First-principles data

DFT (PBEsol) predicts that PtRhCuAl (space group P42/mmc) has a bulk modulus of 219 GPa.

r2SCAN+rVV10 predicts that CoNi2Al (space group #166) has a magnetization M of 0.67 Bohr magnetons per atom.

DFT (PBEsol) predicts that Y2CS (space group #194) (remark: without LO-TO splitting) has a highest-frequency Γ mode without LO–TO splitting of 537 1/cm.

r2SCAN+D3(BJ) predicts that GeAlSbSe (space group #156) (remark: doubtful) has an average electron effective mass of 0.39 mₑ.

When unstrained Al (Fm-3m) is measured, the band gap is 0 eV (a metal, no gap). DFT (r2SCAN) gives hcp aluminum (space group #194) (+1.6% strain along [0001], no Poisson relaxation) a calculated bandgap of 0.00 eV.

SG4 gives BaSrMgAs2 (space group #36) a minimum optical phonon frequency ω_min at the Γ point (imaginary modes negative) of 62.80 1/cm.

PET-OMat-S (machine-learned potential) predicts that ScAlN2 (space group #156) (at 7.5 GPa) has a mean atomic volume of 12.0 Å³ per atom.

DFT (PBEsol) gives strontium gallium tantalate (space group #87) an E_f of -2.86 eV per atom.

PET-MAD-S 1.6 (machine-learned potential) gives CaLaIr (space group #156) a mean atomic volume of 33.4 Å³ per atom.

mBJ predicts that Al3PAsSb (space group #21) has a calculated direct gap E_g,dir of 1.569 eV.

DFT (r2SCAN) predicts that BaLa2Se4 (space group #227) has a static k value of 12.5.

DFT (PBEsol) gives hafnium lead carbide MAX phase (-0.75% biaxial strain parallel to (0001)) a minimum optical phonon frequency ω_min at the Γ point (imaginary modes negative) of 44.60 1/cm.

PET-MAD-S 1.6 (machine-learned potential) gives CsBeAs (space group P63/mmc) a G_H of 30.17 GPa, a Young's modulus (Voigt–Reuss–Hill average) of 71.67 GPa, a relative energy vs. the C2/m polymorph of 94.57 meV/atom, a ν_H of 0.188, a longitudinal wave velocity of the polycrystalline aggregate of 4.138 km/s and an isotropic aggregate V_S of 2.566 km/s.

HISS predicts that AuRhCu2 (space group #123) (remark: doubtful: it relaxed to a cell whose proportions differ from the given one's by over 8%) has a near-Fermi-level density of states (DOS, window half-width ≈ 0.2 eV) of 0.439 states/eV per atom, an average Fermi velocity of 5.901 10⁵ m/s, a G_H of 47.79 GPa, a Young's modulus (Voigt–Reuss–Hill average) of 131.0 GPa, an elastic stiffness constant C11 of 269.1 GPa and an elastic stiffness constant C12 of 77.74 GPa.

DFT (PBEsol) gives SnGe2SiS8 (space group #81) (constrained to the SnGe2SiSe8 lattice) (remark: without LO-TO splitting) a highest-frequency Γ mode without LO–TO splitting of 501 1/cm.

PET-OMat-S (machine-learned potential) gives Sc3Pt2 (space group #164) a bulk modulus of 106 GPa.